RPBE//rev-vdW-DF2 predicts that Rh(EtCp)(cod) adsorbed on Rh(211) precovered with 7.9 NH per nm² (1.78 nm² cell, cod: 1,5-cyclooctadiene) (remark: the same calculation in rev-vdW-DF2 missed its lab check on clean surfaces; an adsorbate's ring lies on the surface, and has nearly left its metal; an adsorbed state may be short-lived; it binds differently on the clean surface) has an adsorption energy relative to that on the clean surface (positive = destabilized) of 0.30 eV.
optB88-vdW//rev-vdW-DF2 predicts that AlH(CH3)2 on iPr-amd-precovered Al/Ni-terminated NiAl(110) (1.2 iPr-amd/nm²) (1.64 nm² cell, iPr-amd: N,N'-diisopropylacetamidinate) (remark: the same calculation in rev-vdW-DF2 missed its lab check on clean surfaces; the clean surface's cell may differ in width) has an adsorption energy relative to that on the clean surface (positive = destabilized) of -0.04 eV.
rev-vdW-DF2 predicts that N2O* on Cl-precovered Ir(111), 7.8 Cl nm⁻² (supercell area of 1.03 nm²) (remark: this method missed its lab check on clean surfaces; the search may have missed a lower arrangement of the layer; it binds differently on the clean surface) has an adsorption energy relative to that on the clean surface (positive = destabilized) of 0.39 eV.
RPBE//rev-vdW-DF2 gives TaI5 adsorbed on Si-terminated TaSi2(10-12) precovered with 13.8 H per nm² (supercell area of 1.53 nm²) (remark: the same calculation in rev-vdW-DF2 missed its lab check on clean surfaces; an adsorbed state may be short-lived; the clean surface was searched harder than the layer; it binds differently on the clean surface) an adsorption energy relative to that on the clean surface (positive = destabilized) of 1.17 eV.
RPBE//rev-vdW-DF2 predicts that (CH3)2NNH2 adsorbed on Ru(0001) precovered with 3.1 Me-amd per nm² (1.59 nm² cell, Me-amd: N,N'-dimethylacetamidinate) (remark: the same calculation in rev-vdW-DF2 missed its lab check on clean surfaces; the clean surface's cell may differ in width) has an adsorption energy relative to that on the clean surface (positive = destabilized) of 2.15 eV.
r2SCAN+rVV10//rev-vdW-DF2 predicts that AlI3* on Al-terminated θ-CuAl2(001) with 2.2 dmap/nm² (1.83 nm² cell, dmap: 1-dimethylamino-2-propoxide) (remark: the same calculation in rev-vdW-DF2 missed its lab check on clean surfaces; the surface itself rearranges; an adsorbed state may be short-lived; the clean surface's cell may differ in width) has an adsorption energy relative to that on the clean surface (positive = destabilized) of -0.15 eV.
rev-vdW-DF2 predicts that H2 adsorbed on the (110) face of molybdenum with an existing adlayer of 1.7 acac/nm² (1.75 nm² cell, acac: acetylacetonate) (remark: this method missed its lab check on clean surfaces; it may split as it lands; the search may have missed a lower arrangement of the layer; the clean surface's cell may differ in width) has an adsorption energy relative to that on the clean surface (positive = destabilized) of -0.02 eV.
optB88-vdW//rev-vdW-DF2 gives SiH2I2 adsorbed on Si-terminated NbSi2(10-12) precovered with 9.1 Cl per nm² (supercell area of 1.53 nm²) (remark: the same calculation in rev-vdW-DF2 missed its lab check on clean surfaces; the surface itself rearranges; the layer rearranges into a lower form than its reference; it may split as it lands; an adsorbate has partly split; an adsorbed state may be short-lived; the layer has a lower arrangement that the search missed; the search may have missed a lower arrangement of the layer; may include a further rebuilding of the surface; it binds differently on the clean surface) an adsorption energy relative to that on the clean surface (positive = destabilized) of 0.99 eV.
r2SCAN+rVV10//rev-vdW-DF2 gives SiHCl3 on Cp-covered CoSi(100) (mixed Co/Si termination, initially 1.9 Cp ligands per nm²) (supercell area of 1.56 nm²) (remark: the same calculation in rev-vdW-DF2 missed its lab check on clean surfaces; a pose with a barely broken bond is lower; an adsorbed state may be short-lived; it may split as it lands; the slab's lower magnetic state isn't used; the clean surface's cell may differ in width; it binds differently on the clean surface) an adsorption energy relative to that on the clean surface (positive = destabilized) of 0.50 eV.
optB88-vdW//rev-vdW-DF2 predicts that Si2H6 adsorbed on Si-terminated Mo3Si(110) precovered with 5.9 I per nm² (1.35 nm² cell) (remark: the same calculation in rev-vdW-DF2 missed its lab check on clean surfaces; it may split as it lands; an adsorbate has partly split; it binds differently on the clean surface) has an adsorption energy relative to that on the clean surface (positive = destabilized) of 1.17 eV.
optB88-vdW//rev-vdW-DF2 gives Al(CH3CH(CH2)CH3)3 adsorbed on Al-terminated RuAl(100) precovered with 1.2 dmbd per nm² (1.61 nm² cell, dmbd: 2,3-dimethylbutadiene) (remark: the same calculation in rev-vdW-DF2 missed its lab check on clean surfaces; it binds differently on the clean surface) an adsorption energy relative to that on the clean surface (positive = destabilized) of 0.39 eV.
rev-vdW-DF2 predicts that Ni(CH2CHCH2)Cp adsorbed on Ni/Si-terminated NiSi(111) precovered with 7.8 Ni per nm² (supercell area of 1.16 nm²) (remark: this method missed its lab check on clean surfaces; it binds differently on the clean surface) has an adsorption energy relative to that on the clean surface (positive = destabilized) of -1.75 eV.
RPBE//rev-vdW-DF2 predicts that MoI4 on the Si-terminated tetragonal MoSi2(112) surface at an initial H coverage of 7.3 atoms/nm² (supercell area of 1.24 nm²) (remark: the same calculation in rev-vdW-DF2 missed its lab check on clean surfaces; the surface itself rearranges; the layer rearranges into a higher form than its reference, and a lower one may exist; it may split as it lands; an adsorbed state may be short-lived) has an adsorption energy relative to that on the clean surface (positive = destabilized) of 1.70 eV.
RPBE//rev-vdW-DF2 predicts that Al(CH3)2Cl adsorbed on Al-terminated Al3Ta(110) precovered with 8.6 CH3 per nm² (1.4 nm² cell) (remark: the same calculation in rev-vdW-DF2 missed its lab check on clean surfaces; the layer has a lower arrangement that the search missed; it binds differently on the clean surface) has an adsorption energy relative to that on the clean surface (positive = destabilized) of 0.76 eV.
optB88-vdW//rev-vdW-DF2 predicts that Al(C2H5)3 adsorbed on Al-terminated γ-TiAl(110) precovered with 2.9 CH3CH(CH3)O per nm² (supercell area of 1.37 nm²) (remark: the same calculation in rev-vdW-DF2 missed its lab check on clean surfaces; it may split as it lands; an adsorbed state may be short-lived; it binds differently on the clean surface) has an adsorption energy relative to that on the clean surface (positive = destabilized) of -0.13 eV.
r2SCAN+rVV10//rev-vdW-DF2 gives SiH3N(CH3)2(ads) on C54-TiSi2(111) (Si-term., 10.3 Cl/nm² preadsorbed) (supercell area of 1.36 nm²) (remark: the same calculation in rev-vdW-DF2 missed its lab check on clean surfaces; the surface itself rearranges; the layer rearranges into a lower form than its reference; it may split as it lands; an adsorbed state may be short-lived; the layer has a lower arrangement that the search missed; may include a further rebuilding of the surface; it binds differently on the clean surface) an adsorption energy relative to that on the clean surface (positive = destabilized) of 0.71 eV.
optB88-vdW//rev-vdW-DF2 gives SiHCl3* on acac-precovered Si-terminated CoSi2(111) (3.4 acac per nm²) (1.49 nm² cell, acac: acetylacetonate) (remark: the same calculation in rev-vdW-DF2 missed its lab check on clean surfaces; the layer rearranges into a lower form than its reference; the layer has a lower arrangement that the search missed; the clean surface's cell may differ in width) an adsorption energy relative to that on the clean surface (positive = destabilized) of 0.03 eV.
RPBE//rev-vdW-DF2 gives the ScCl3/Al3Sc(111) adsorption system (Al/Sc-terminated, 5.2 C2H5/nm² preadsorbed) (supercell area of 1.16 nm²) (remark: the same calculation in rev-vdW-DF2 missed its lab check on clean surfaces; it binds differently on the clean surface) an adsorption energy relative to that on the clean surface (positive = destabilized) of 1.67 eV.
RPBE//rev-vdW-DF2 predicts that the H2O/RhAl(110) adsorption system (Al/Rh-terminated, 6.9 Al(CH3)/nm² preadsorbed) (supercell area of 1.01 nm²) (remark: the same calculation in rev-vdW-DF2 missed its lab check on clean surfaces; it binds differently on the clean surface) has an adsorption energy relative to that on the clean surface (positive = destabilized) of 0.17 eV.
optB88-vdW//rev-vdW-DF2 predicts that SiH3N(CH3)2 adsorbed on Si-terminated IrSi(011) (axes b < a < c) with 5.1 F per nm² adsorbed beforehand (supercell area of 1.57 nm²) (remark: the same calculation in rev-vdW-DF2 missed its lab check on clean surfaces; it may split as it lands; a pose with a barely broken bond is lower; an adsorbed state may be short-lived) has an adsorption energy relative to that on the clean surface (positive = destabilized) of 0.24 eV.
RPBE//rev-vdW-DF2 gives O adatom on Si-precovered (15.8 per nm²), Si-terminated PtSi(011) (axes b < a < c) (supercell area of 1.58 nm²) (remark: the same calculation in rev-vdW-DF2 missed its lab check on clean surfaces; the surface itself rearranges; the search may have missed a lower arrangement of the layer) an adsorption energy relative to that on the clean surface (positive = destabilized) of -0.42 eV.
RPBE//rev-vdW-DF2 gives SiH2I2* on CsCl-structured RuSi(110), Ru/Si-terminated, precovered with 12.3 F nm⁻² (supercell area of 0.97 nm²) (remark: the same calculation in rev-vdW-DF2 missed its lab check on clean surfaces; the surface itself rearranges; the layer rearranges into a lower form than its reference; an adsorbed state may be short-lived; it may split as it lands; the layer has a lower arrangement that the search missed; may include a further rebuilding of the surface; it binds differently on the clean surface) an adsorption energy relative to that on the clean surface (positive = destabilized) of 1.45 eV.
optB88-vdW//rev-vdW-DF2 gives CH on the Si-terminated tetragonal WSi2(112) surface at an initial Cl coverage of 4.8 atoms/nm² (supercell area of 1.24 nm²) (remark: the same calculation in rev-vdW-DF2 missed its lab check on clean surfaces; the surface itself rearranges) an adsorption energy relative to that on the clean surface (positive = destabilized) of 0.02 eV.